Ni2PtF8, (001) film, about 8 Å thick (on the ordered crystal's own axes), with Cl for the outermost F / EV93 / largest on-site spin moment 1.706 μ_B
Gd2SCl4 (space group C2/c) / r2SCAN / largest on-site spin moment 6.997 μ_B